Calculated properties

When the band of the antisymmetric C-H stretch of CH2 bonded to C and Si (mixed with the antisymmetric C-H stretch of CH2 bonded to two C; one mode per cell) at the reacting site after the step O-H* + Si(nPr)(OMe)3 → O-Si(nPr)(OMe)2* + MeOH on amorphous SiO2 with a surface OH density of 4.1 nm⁻² (1.5 nm² surface cell) is calculated with r²SCAN+rVV10 (remark: not checked against measurements; one small patch, and a learned potential made the glass; the product may have lower forms), the IR intensity per cell from the dynamic dipole normal to the surface is 0.6 km/mol.
When tetragonal P42/nmc Hf0.5Zr0.5O2 with Y substituting 6.25% of the cation sites and charge-compensating vacancies on 1.56% of the O sites (in-plane cell vectors of the polar phase's (001) plane scaled by +3% biaxial strain, own orientation of lowest energy, one special quasi-random Hf15Zr15Y2O63 cell) is calculated with HSE06 on r²SCAN+rVV10 geometries (remark: the same calculation in r2SCAN+rVV10 missed its lab check; the tetragonal cell is distorted, and is tetragonal only on average), the energy above the polar Pca2_1 film is -17.0 meV per formula unit.
We ran BEEF-vdW on rescaled rev-vdW-DF2 geometries on H at a subsurface interstitial site of Cu(111) (adsorbate density 15.8 H nm⁻² (8/cell), lowest-energy subsurface position of the weakest-bound atom for depths down to 2.15 Å, remaining adsorbates on the surface) (remark: the same calculation in rev-vdW-DF2 missed its lab check on pure metals; metastable, as a structure with another adatom moved lies lower) and found that its relative energy (on-surface hydrogen taken as zero) is 0.33 eV.
We ran optB88-vdW//rev-vdW-DF2 on cyclo[C(CH2CH3)CH2CH2CH2CH] adsorbed on Rh(211) (remark: the same calculation in rev-vdW-DF2 missed its lab check on binding energies) and found that its G_ads (harmonic), 10 Pa, 200 °C is -0.73 eV, its G_ads (harmonic), 10 Pa, 300 °C is -0.45 eV and its G_ads (harmonic), 10 Pa, 400 °C is -0.18 eV.
When Tc in an interstitial position in c-elemental silicon (M_tot = 1 μ_B at q = 0, M_tot = 2 μ_B at q = -1) is calculated with DD-r²SCAN (remark: such barriers missed their lab check, and real ones can be far lower), the classical electron-capture energy barrier from the crossing of the configuration-coordinate curves, initial charge 0 is 1.36 eV and the Marcus-theory energy barrier to electron capture, initial charge 0 is 0.95 eV.
When an O atom (bonded to 1 In, 1 Ga and 2 Zn; 3.20 Å from the defect) at an O vacancy holding one H (charge +1; as H on metal; the missing O was bonded to 3 In and 1 Zn; nearest metals In at 2.0 Å, In at 2.2 Å, Zn at 2.3 Å, In at 2.4 Å and Zn at 3.2 Å) in amorphous multicomponent oxide with In, Ga and Zn cations in a mole ratio of 4:1:1 is calculated with LAK on r²SCAN geometries (remark: such values missed their lab check; a learned potential made the glass), the ¹⁷O QCC (C_Q) is 2.10 MHz.
When a Br atom (in Br3Hf; bonded to Hf) of reacted HfBr4 (split into Br3Hf (on Hf and O) and Br (on Hf)) on hydroxylated (-111) face of monoclinic-phase HfO2 bearing 2.3 terminal and 2.3 bridging OH groups per square nanometer (coverage = 0.76/nm2) is calculated with HSE06 ΔSCF on r²SCAN+rVV10 geometries (remark: not checked against measurements; other products may be lower), the Br 3d5/2 core-level shift with respect to Hf-bound Br in gaseous HfBr4 is -2.17 eV.
When a Ga atom (bonded to 5 O; 3.42 Å from the defect) at an O vacancy (charge 0; the missing O was bonded to 1 In, 1 Ga and 2 Zn; nearest metals Zn at 1.7 Å, Ga at 1.8 Å, Zn at 2.3 Å, In at 2.4 Å and Zn at 2.9 Å) in a-InGaZnO4 obtained at a quenching rate of 3 K ps⁻¹ is calculated with r²SCAN (remark: such values missed their lab check; a learned potential made the glass), the ⁷¹Ga QCC (C_Q) is -5.4 MHz and the quadrupole asymmetry parameter η is 0.37.
We ran r²SCAN+rVV10//rev-vdW-DF2 on the reaction RuCp2* → Ru(cyclo[CCHCHCHCH])(Cp)* + H* on Ru(0001) precovered with 3.8 NH per nm² (1.59 nm² cell) (remark: the same calculation in rev-vdW-DF2 missed its lab check on clean surfaces' barriers; it binds differently on the clean surface) and found that its change in apparent activation energy relative to the clean surface, both measured from the gas phase is 0.60 eV.
We ran r²SCAN on orthorhombic hafnium diarsenide (HfAs2) (Pnma, #62) (r2SCAN-relaxed structure, b < a < c) and found that its ρλ along the a axis at constant λ is 65.7 ×10⁻¹⁶ Ω m², its ρ₀λ product along b (constant mean free path approximation) is 106 ×10⁻¹⁶ Ω m², its ρ₀λ product along c (constant mean free path approximation) is 168 ×10⁻¹⁶ Ω m² and its product of bulk resistivity and electron mean free path ρ_0λ (constant λ, conductivity averaged over directions) is 98.0 ×10⁻¹⁶ Ω m².
When NH2 overlayer on Ir(211) (supercell area of 1.09 nm²) is calculated with rev-vdW-DF2, the average formation energy per adsorbate with respect to NH3 and H2 gases, 0.9 adsorbates/nm² is -1.30 eV, the average formation energy per adsorbate with respect to NH3 and H2 gases, 3.7 adsorbates/nm² is -1.05 eV, the average formation energy per adsorbate with respect to NH3 and H2 gases, 5.5 adsorbates/nm² is -0.85 eV, the average formation energy per adsorbate with respect to NH3 and H2 gases, 7.3 adsorbates/nm² is -0.62 eV, the average formation energy per adsorbate with respect to NH3 and H2 gases, 9.1 adsorbates/nm² is -0.47 eV and the average formation energy per adsorbate with respect to NH3 and H2 gases, 11.0 adsorbates/nm² is -0.37 eV.
We ran HSE06 on a near-interface V_As at the cation-terminated In0.5Ga0.5As(001)/Al2O3 interface (at a depth of 7.9 Å in In0.5Ga0.5As from interface 2 with Al2O3, bottom In0.5Ga0.5As(001) face with cation termination, site with bonds to 2 Ga and 2 In) (remark: one site in one model; the defect moves or rebonds away from this site) and found that its net spin polarization N↑ − N↓ in charge state -3 is 0.00 Bohr magnetons and its shortest interatomic distance across the vacant site, Ga-In, for charge state q = -3 is 2.66 Å.
When an O atom (bonded to 2 In and 1 Ga; to 2 In and 2 Ga without the defect; 2.65 Å from the defect) at an O vacancy holding one H (charge +1; as H on metal; the missing O was bonded to 2 In and 1 Ga; nearest metals Ga at 1.7 Å, In at 2.1 Å, In at 2.8 Å, Ga at 3.1 Å and Ga at 3.2 Å) in a-In-Ga-O (cation ratio In:Ga = 1:1) is calculated with HSE06 on r²SCAN geometries (remark: such values missed their lab check; a learned potential made the glass), the ¹⁷O QCC (C_Q) is 4.52 MHz.
When trimethylgallium adsorbed on a full inhibitor layer of butanethiol (bound by BuSH → C4H9S* + ½ H2; 5.9 per nm²), less one molecule per cell, on clean Mo(110) (surface cell area 1.54 nm²) is calculated with r²SCAN+rVV10 (remark: not checked against measurements), the E_ads of the molecule (negative = bound) is -0.37 eV.
We ran HSE06 on tetragonal P42/nmc ZrO2 with Mg substituting 6.25% of the cation sites and charge-compensating vacancies on 3.12% of the O sites (relaxed lattice parameters and positions (zero stress), one Zr30Mg2O62 SQS, no configurational averaging) (remark: the same calculation in r2SCAN+rVV10 missed its lab check) and found that its direction-averaged clamped-strain static permittivity is 42.6, its smallest principal value of ε_r^S (static) is 20.5, its ε_2^S (static, ε_1^S ≤ ε_2^S ≤ ε_3^S, principal values) is 43.6 and its largest principal static relative permittivity ε^S is 63.6.
We ran r²SCAN+rVV10//rev-vdW-DF2 on the reaction Al(N(CH3)2)3* + Co(tmeda)Cl2* → Al(N(CH3)2)3Cl* + Co(tmeda)Cl* on Al/Co-terminated CoAl(110) (tmeda: tetramethylethylenediamine) (remark: the same calculation in rev-vdW-DF2 missed its lab check; the energy of spin polarization is rev-vdW-DF2's; close to its periodic image, so may depend on the cell's size; may be too high, as its change with spin is borrowed; the barrier may be far too high, as the path may not begin at the reactant's lowest pose; no saddle, as the path falls straight to the products; the slab's lower magnetic state isn't used) and found that its E_a along the proposed path (from separately adsorbed reactants) is 0.60 eV.